Calculated properties

When a Cl(Te) center (next to 1 Cd and 3 Hg) in Cd3Hg2SeTe4 (R3m) (1 in every 16 substituted) is calculated with SevenNet-0 (machine-learned potential), the substitution energy is -0.91 eV.